## BeHgZn3Te5 in Imm2, (100) surface, 4.3 Å film
hybrid DFT (HSE06) results
EA: 2.94 eV

## Ta3NbCo8 in P-4m2
DFT-PBEsol results
electronic DOS in a window of about ±0.4 eV centered on the Fermi energy: 1.430 states/eV per atom
near-EF spin polarization: -7.00 %
maximum spin magnetic moment on a single atom: 0.232 μ_B